First-principles data

Calculations on Y3InB (310) [Pm-3m, no. 221] with DFT-r2SCAN yield an E_surf of 1.22 J m-2. With DFT-r2SCAN, we obtain for B2 ScPt (110) an E_surf of 1.27 J m-2. With DFT-r2SCAN, we obtain for the (110) surface of L10 VIr [P4/mmm] an E_surf of 3.12 J m-2. With DFT-r2SCAN, we obtain for Pd2ZnAl2 (10-10) [P-3m1, no. 164] an E_surf of 1.36 J m-2. With DFT-r2SCAN, we obtain for VWMo (111) [Fmm2, no. 42] an E_surf of 3.47 J m-2. With DFT-r2SCAN, we obtain for YAu2Ga2 (112) [I4/mmm, no. 139] an E_surf of 1.05 J m-2. Calculations on WNiB (150) [Cmcm, no. 63] (no spin) with DFT-r2SCAN yield an E_surf of 2.91 J m-2. Calculations on the (10-10) surface of ScReSi [P-62m] with DFT-r2SCAN yield an E_surf of 2.29 J m-2. With DFT-r2SCAN, we obtain for AuCu3-type LaTl3 (111) an E_surf of 0.64 J m-2. With DFT-r2SCAN, we obtain for the (103) surface of HfCu2Si2 [I4/mmm] an E_surf of 1.27 J m-2. Calculations on CsCl-type YPd (111) with DFT-r2SCAN yield an E_surf of 1.25 J m-2. With DFT-r2SCAN, we obtain for Heusler YPd2Sn (111) an E_surf of 1.25 J m-2.